{"compound": "Li3Tc4ON7", "space_group": "#36", "system": "treated as non-magnetic", "method": "r2SCANh", "theoretical band gap [eV]": 0.60}
{"compound": "Mg2NF", "space_group": "#166", "method": "r2SCAN", "theoretical band gap [eV]": 1.32}
{"compound": "magnesium silicide MgSi5", "space_group": "#63", "method": "r2SCAN", "theoretical band gap [eV]": 0.30}
{"compound": "lead iron oxide Pb2Fe2O5", "space_group": "#60", "method": "HSE06", "theoretical band gap [eV]": 3.59}
{"compound": "KCN", "space_group": "P4/mmm", "method": "DD-RSH-CAM", "theoretical band gap [eV]": 5.75}
{"compound": "RbLu(NO3)4", "space_group": "P-421c", "method": "HSE06", "theoretical band gap [eV]": 5.84}
{"compound": "Th3Se2S", "space_group": "#71", "method": "r2SCAN", "theoretical band gap [eV]": 0.00}
{"compound": "niobium chromium carbide NbCr3C3", "space_group": "#160", "method": "r2SCAN", "theoretical band gap [eV]": 0.00}